Computed values

Task: estimate the r2SCAN result for a Zn atom (neighbours O at 1.94, 1.95, 1.98 and 2.35 Å; nearest metal Ga at 2.87 Å; 1.92 Å from the defect) at an O vacancy with one H 3.1 Å away (charge 0; as H on metal; the missing O was bonded to 1 In, 1 Ga and 2 Zn; the metals nearest to the vacant site are Zn at 1.9 Å, In at 2.2 Å, In at 2.4 Å, Ga at 2.7 Å and Ga at 3.4 Å) in amorphous InGaZnO_x (In/Ga/Zn molar ratio 4/2/3) (remark: a learned potential made the glass; it may ionize in a larger cell; this form is never the stable one in HSE06).
Answer: net s spin on the atom (in its PAW sphere) 0.017 electrons, net p spin on the atom (in its PAW sphere) 0.013 electrons and net d spin on the atom (in its PAW sphere) 0.006 electrons

Q: What does HSE06 on r2SCAN geometries give for an In atom (neighbours O at 2.13, 2.14, 2.17 and 2.38 Å; nearest metal Zn at 3.06 Å; 2.32 Å from the defect) with the most spin in its sphere at an O vacancy holding one H (charge 0; as H on metal; the missing O was bonded to 2 In and 2 Zn; nearest metals Zn at 1.9 Å, In at 2.3 Å, In at 2.3 Å, Zn at 2.5 Å and Zn at 3.1 Å) in amorphous InGaZnO_x (In/Ga/Zn molar ratio 3/1/1) (remark: a learned potential made the glass; it may ionize in a larger cell; this form is never the stable one in HSE06)?
A: The net s spin on the atom (in its PAW sphere) is 0.174 electrons, the net p spin on the atom (in its PAW sphere) is 0.076 electrons and the net d spin on the atom (in its PAW sphere) is 0.005 electrons.

Q: What does r2SCAN give for an H atom (neighbours Zn at 1.73 Å (which has 4 O), In at 2.03 Å (5 O); nearest O at 2.66 and 2.68 Å) at an O vacancy holding one H (charge 0; as H on metal; the missing O was bonded to 3 In and 1 Zn; nearest metals Zn at 2.3 Å, In at 2.3 Å, In at 2.3 Å, In at 2.6 Å and In at 3.0 Å) in amorphous In-Ga-Zn oxide (In:Ga:Zn = 1:3:6) (remark: a learned potential made the glass; it may ionize in a larger cell; this form is never the stable one in HSE06)?
A: The net s spin on the atom (in its PAW sphere) is 0.017 electrons.

Task: estimate the HSE06 on r2SCAN geometries result for a Zn atom (neighbours O at 1.92, 1.95, 1.95 and 2.05 Å; nearest metal Ga at 3.06 Å; 5.05 Å from the defect) at an O vacancy holding one H (charge 0; as H on metal; the missing O was bonded to 4 Zn; nearest metals Zn at 2.0 Å, Zn at 2.0 Å, Zn at 2.1 Å, Zn at 2.3 Å and Zn at 3.5 Å) in a-Ga-Zn-O (cation ratio Ga:Zn = 1:5) (remark: a learned potential made the glass; it may ionize in a larger cell; this form is never the stable one in HSE06).
Answer: net s spin on the atom (in its PAW sphere) 0.003 electrons, net p spin on the atom (in its PAW sphere) 0.002 electrons and net d spin on the atom (in its PAW sphere) 0.001 electrons

Task: estimate the LAK on r2SCAN geometries result for an In atom (neighbours O at 2.14, 2.16, 2.25 and 2.27 Å; nearest metal Ga at 3.06 Å; 2.02 Å from the defect) with the most spin in its sphere at an O vacancy with one H 3.7 Å away (charge 0; as H on metal; the missing O was bonded to 2 In and 1 Ga; the metals nearest to the vacant site are In at 2.0 Å, Zn at 2.2 Å, Zn at 2.6 Å, Zn at 2.7 Å and Ga at 2.9 Å) in amorphous InGaZnO4 quenched at 270 K/ps (remark: a learned potential made the glass; it may ionize in a larger cell).
Answer: net s spin on the atom (in its PAW sphere) 0.199 electrons, net p spin on the atom (in its PAW sphere) 0.070 electrons and net d spin on the atom (in its PAW sphere) -0.003 electrons

Q: What does r2SCAN give for a Ga atom (neighbours O at 1.83 and 1.91 Å; H at 1.56 Å; nearest metal Ga at 2.70 Å; 1.12 Å from the defect) at an O vacancy with one H 2.1 Å away (charge 0; as H on metal; the missing O was bonded to 3 Ga; the metals nearest to the vacant site are Ga at 1.1 Å, Ga at 1.8 Å, Ga at 3.0 Å, Ga at 3.5 Å and Ga at 3.7 Å) in amorphous Ga2O3 (remark: a learned potential made the glass; this form is never the stable one in HSE06)?
A: The net s spin on the atom (in its PAW sphere) is 0.007 electrons, the net p spin on the atom (in its PAW sphere) is 0.107 electrons and the net d spin on the atom (in its PAW sphere) is 0.020 electrons.

Task: estimate the LAK on r2SCAN geometries result for an O atom (neighbours Ga at 1.89 Å (which has 3 O), In at 2.12 Å (5 O), In at 2.24 Å (6 O), In at 2.61 Å (6 O); 3.39 Å from the defect) at an O vacancy with one H 2.0 Å away (charge 0; as H on metal; the missing O was bonded to 1 In, 1 Ga and 1 Zn; the metals nearest to the vacant site are Ga at 1.7 Å, In at 2.3 Å, Zn at 2.6 Å, Zn at 2.9 Å and Ga at 3.4 Å) in amorphous InGaZnO_x (In/Ga/Zn molar ratio 2/1/1) (remark: a learned potential made the glass; this form is never the stable one in HSE06).
Answer: net s spin on the atom (in its PAW sphere) 0.003 electrons and net p spin on the atom (in its PAW sphere) 0.047 electrons

Q: What does HSE06 on r2SCAN geometries give for an H atom (neighbours Ga at 1.76 Å (which has 4 O), In at 1.84 Å (5 O); nearest O at 2.30 and 2.33 Å) at an O vacancy with one H 3.4 Å away (charge 0; as H on metal; the missing O was bonded to 2 In and 2 Ga; the metals nearest to the vacant site are Ga at 1.9 Å, In at 2.0 Å, Zn at 2.2 Å, Ga at 2.9 Å and Zn at 3.7 Å) in amorphous InGaZnO_x (In/Ga/Zn molar ratio 3/2/1) (remark: a learned potential made the glass; this form is never the stable one in HSE06)?
A: The net s spin on the atom (in its PAW sphere) is 0.006 electrons.

Task: estimate the r2SCAN result for an O atom (neighbours Ga at 1.84 Å (which has 3 O), Ga at 1.85 Å (4 O), In at 2.21 Å (6 O); 2.74 Å from the defect) at an O vacancy (charge +1; the missing O was bonded to 1 In and 2 Ga; nearest metals Ga at 1.6 Å, In at 1.8 Å, Ga at 2.6 Å, Ga at 3.3 Å and In at 3.4 Å) in a-In-Ga-O (cation ratio In:Ga = 1:2) (remark: a learned potential made the glass; this form is never the stable one in HSE06).
Answer: net s spin on the atom (in its PAW sphere) 0.004 electrons and net p spin on the atom (in its PAW sphere) 0.057 electrons

Q: What does r2SCAN give for an H atom (neighbours Ga at 1.53 Å (which has 3 O); nearest O at 2.33 and 2.36 Å) at an O vacancy holding one H (charge 0; as H on metal; the missing O was bonded to 2 In and 2 Ga; nearest metals Ga at 2.0 Å, In at 2.1 Å, Ga at 2.2 Å, In at 2.2 Å and Zn at 3.4 Å) in amorphous InGaZnO_x (In/Ga/Zn molar ratio 2/3/1) (remark: a learned potential made the glass; it may ionize in a larger cell; this form is never the stable one in HSE06)?
A: The net s spin on the atom (in its PAW sphere) is 0.016 electrons.

Q: What does LAK on r2SCAN geometries give for an In atom (neighbours O at 2.07, 2.11, 2.12, 2.16 and 2.18 Å; nearest metal Zn at 3.00 Å; 5.28 Å from the defect) at an O vacancy holding one H (charge 0; as H on metal; the missing O was bonded to 2 Ga and 1 Zn; nearest metals Ga at 1.7 Å, Zn at 1.9 Å, Ga at 2.3 Å, Zn at 3.0 Å and In at 3.4 Å) in amorphous In-Ga-Zn oxide (In:Ga:Zn = 2:1:2) (remark: a learned potential made the glass; it may ionize in a larger cell; this form is never the stable one in HSE06)?
A: The net s spin on the atom (in its PAW sphere) is 0.007 electrons, the net p spin on the atom (in its PAW sphere) is 0.003 electrons and the net d spin on the atom (in its PAW sphere) is 0.001 electrons.

Q: What does HSE06 on r2SCAN geometries give for an H atom (neighbours Ga at 1.62 Å (which has 3 O), Zn at 1.88 Å (3 O); nearest O at 2.55 and 2.72 Å) at an O vacancy holding one H (charge 0; as H on metal; the missing O was bonded to 2 Ga and 1 Zn; nearest metals Ga at 1.7 Å, Ga at 1.9 Å, Zn at 2.0 Å, Zn at 3.1 Å and Ga at 3.3 Å) in a-Ga-Zn-O (cation ratio Ga:Zn = 2:1) (remark: a learned potential made the glass; it may ionize in a larger cell; this form is never the stable one in HSE06)?
A: The net s spin on the atom (in its PAW sphere) is 0.023 electrons.